DFT results

Task: estimate the PBEsol result for a single Co adatom on a pseudomorphic Co bilayer on the Cu(111) surface (remark: the same calculation in r2SCAN+rVV10 missed its lab check on metal adatoms; the added element's arrangement is assumed).
Answer: adsorption energy referenced to the isolated gas-phase atom (negative if bound) -4.599 eV

Q: What does RPBE give for a single Mo adatom on Ru(0001) with Mo in a quarter of its top layer (remark: the same calculation in r2SCAN+rVV10 missed its lab check on metal adatoms; the added element's arrangement is assumed)?
A: The adsorption energy referenced to the isolated gas-phase atom (negative if bound) is -4.928 eV.

Task: estimate the RPBE result for a single Co adatom on Ta(110) with 0.25 ML Al substituted into the top layer (remark: the same calculation in r2SCAN+rVV10 missed its lab check on metal adatoms; the added element's arrangement is assumed).
Answer: adsorption energy referenced to the isolated gas-phase atom (negative if bound) -4.284 eV

Q: What does r2SCAN+rVV10 give for an isolated Mo adatom on Mo(110) with 0.25 ML of Zr substituted into the surface layer (remark: this method missed its lab check on metal adatoms; the added element's arrangement is assumed)?
A: The adsorption energy referenced to the isolated gas-phase atom (negative if bound) is -4.926 eV.

Task: estimate the r2SCAN+rVV10 result for a single Ru adatom on W(110) under 3% of biaxial compression (remark: this method missed its lab check on metal adatoms).
Answer: adsorption energy referenced to the isolated gas-phase atom (negative if bound) -6.591 eV